## HfTi3O8 (Cm), gap: G0W0
G0W0 from r2SCAN results
calculated smallest direct gap from G₀W₀, neglecting the electron–hole interaction: 4.47 eV